compound; symmetry; functional; resistivity at 300 K of a square wire 8 nm wide [μΩ cm]
Zr2B2N; R-3m; DFT-PBEsol; 24.3
ScMg9N2; R3m; DFT-PBEsol; 15.1
CoCuAl3; P3m1; DFT-PBEsol; 22.8
LiZr3N4; I4/mmm; DFT-PBEsol; 31.0